Simulation summary

r²SCAN+SOC predicts that the (100) surface of intermetallic PdAu2Al6 [Immm] (4.2 Å film) has a density of states within about 0.2 eV of the Fermi level of 0.537 states/eV per atom.
HSEsol gives intermetallic VIr8 [I4/mmm] a density of states within about 0.2 eV of the Fermi level of 0.671 states/eV per atom.
optPBE-vdW predicts that NiAu [P4/nmm] has a density of states within about 0.2 eV of the Fermi level of 1.009 states/eV per atom, a mean Fermi velocity of 2.830 10⁵ m/s and a spin polarisation near the Fermi level of -57.13 %.
r2SCAN predicts that the (10-11) surface of intermetallic In6Al7 [R-3m] (14.3 Å film) has a density of states within about 0.2 eV of the Fermi level of 0.439 states/eV per atom.
HSEsol gives intermetallic LaNiGa [P6_3/mmc] a density of states within about 0.2 eV of the Fermi level of 0.751 states/eV per atom.
r2SCAN gives intermetallic Pt3In [P6_3/mmc] a density of states within about 0.2 eV of the Fermi level of 0.820 states/eV per atom.
HSE06 predicts that the (10-10) surface of intermetallic Hf2Zr7 [P-62m] (22.4 Å film) has a density of states within about 0.2 eV of the Fermi level of 0.928 states/eV per atom.
PBEsol predicts that the (001) surface of intermetallic Pd6Au5Al [Immm] (12.4 Å film) has a density of states within about 0.2 eV of the Fermi level of 0.484 states/eV per atom.
HSE06 predicts that the terbium bismuth oxide Tb2BiO2 [I4/mmm] has a density of states within about 0.2 eV of the Fermi level of 0.108 states/eV per atom, a spin polarisation near the Fermi level of -1.51 % and a largest spin moment on one atom of 5.898 μB.
PBEsol predicts that a film with its surfaces parallel to the (10-10) planes of intermetallic ScZr2Zn6 (about 13 Å thick ({11-20} on the underlying hexagonal axes), with In for the outermost Zn) has a density of states within about 0.2 eV of the Fermi level of 0.819 states/eV per atom.
r2SCAN gives the (101) surface of intermetallic Rh4Pt5Zn [P4/mmm] (5.4 Å film) a density of states within about 0.2 eV of the Fermi level of 1.536 states/eV per atom.
HSE06 gives the (111) surface of L12 ZrAl3 (11.8 Å film) a density of states within about 0.2 eV of the Fermi level of 0.230 states/eV per atom.